Calculated properties

the (30-31)[1-210] symmetric tilt grain boundary in hcp Os / r2SCAN meta-GGA / shortest Os-Os distance 2.40 Å